Computed values

* HfZrO4 (Pc), Sb on Hf's site, net spin 0 μB at charge +1 and 1 μB at charge 0: HSE06 (remark: one charge is never the lowest (negative U); such energies were too low in their lab check) E_em^vert (e⁻ capture, initial q = +1) 0.50 eV, vertical excitation energy from the defect level to the CBM, initial charge state 0 3.50 eV
* cubic GaAs, vacancy–oxygen defect pair (Vac(As)–O(As)), overall spin moment 1 μB when the defect charge is +1, 0 μB when it is 0, metastable arrangement when it is +1: DD-r2SCAN (remark: one charge is never the lowest (negative U); such values missed their lab check) E_em^vert (e⁻ capture, initial q = +1) 0.62 eV, vertical excitation energy from the VBM to the defect level, initial charge state +1 0.73 eV
* hexagonal La2O3, carbon-for-lanthanum substitution (C(La)), spin magnetic moments of 2 and 1 μB in charge states -3 and -4, respectively: HISS (remark: the same atoms are lower as another defect; the host also self-traps holes; such values missed their lab check) vertical optical emission energy, defect to valence band, charge -4 before capture 3.86 eV
* 4H-SiC, magnesium–beryllium defect pair (Mg(Si)–Be(Si)), hh configuration (hexagonal Si site + hexagonal Si site), total magnetic moment 1 μB for q = -1 and 0 μB for q = -2, metastable configuration for q = -2: HISS (remark: the spin is unsure; such values missed their lab check) E_em^vert (e⁻ capture, initial q = -1) 1.78 eV, vertical excitation energy from the defect level to the CBM, initial charge state -2 2.74 eV, vertical optical emission energy, defect to valence band, charge -2 before capture 0.94 eV, vertical excitation energy from the VBM to the defect level, initial charge state -1 1.90 eV
* diamond cubic Si (No. 227), manganese–boron defect pair (Mn(i)–B(Si)), spin magnetic moments of 5 and 4 μB in charge states +1 and 0, respectively: DD-r2SCAN (remark: such values missed their lab check) E_em^vert (e⁻ capture, initial q = +1) 0.40 eV, vertical excitation energy from the defect level to the CBM, initial charge state 0 0.55 eV, vertical optical emission energy, defect to valence band, charge 0 before capture 0.60 eV, vertical excitation energy from the VBM to the defect level, initial charge state +1 0.75 eV
* rutile TiO2 (P42/mnm), Au on Ti's site, net spin 1 μB at charge 0 and 0 μB at charge -1, in a metastable form at charge 0 and -1: DD-r2SCAN (remark: one charge is never the lowest (negative U); depends on the cell's size; the host also self-traps holes; a lower state was found; such values missed their lab check) vertical optical emission energy, defect to valence band, charge -1 before capture 0.51 eV, vertical excitation energy from the VBM to the defect level, initial charge state 0 2.59 eV
* HfSiO4 (I41/amd), Ge on Hf's site, net spin 1 μB at charge +1 and 0 μB at charge 0: r2SCAN (remark: one charge would lose its carrier to a band; such energies were too low in their lab check) E_em^vert (e⁻ capture, initial q = +1) 5.38 eV, vertical excitation energy from the VBM to the defect level, initial charge state +1 0.61 eV
* corundum (Al2O3), vacancy–germanium defect pair (Vac(O)–Ge(Al)), spin magnetic moments of 1 and 0 μB in charge states 0 and -1, respectively: DD-r2SCAN (remark: such values missed their lab check) E_em^vert (e⁻ capture, initial q = 0) 1.48 eV, vertical excitation energy from the defect level to the CBM, initial charge state -1 4.22 eV, vertical optical emission energy, defect to valence band, charge -1 before capture 5.93 eV, vertical excitation energy from the VBM to the defect level, initial charge state 0 8.67 eV
* monoclinic ZrO2 (No. 14), strontium-for-zirconium substitution (Sr(Zr)), spin magnetic moments of 1 and 0 μB in charge states +1 and 0, respectively: r2SCAN (remark: the same atoms are lower as another defect; such energies were too low in their lab check) E_em^vert (e⁻ capture, initial q = +1) 2.82 eV
* hexagonal GaN, vacancy–boron defect pair (Vac(N)–B(Ga)), spin magnetic moments of 0 and 1 μB in charge states +3 and +2, respectively: HISS (remark: one charge is never the lowest (negative U); such values missed their lab check) E_em^vert (e⁻ capture, initial q = +3) 1.61 eV, vertical excitation energy from the defect level to the CBM, initial charge state +2 3.78 eV, vertical optical emission energy, defect to valence band, charge +2 before capture 0.28 eV, vertical excitation energy from the VBM to the defect level, initial charge state +3 2.45 eV
* cubic In2O3, selenium-for-oxygen substitution (Se(O)), spin magnetic moments of 0 and 1 μB in charge states +4 and +3, respectively: HISS (remark: it has rearranged away from the named sites; one charge is never the lowest (negative U); the host also self-traps holes; such values missed their lab check) vertical optical emission energy, defect to valence band, charge +3 before capture 0.18 eV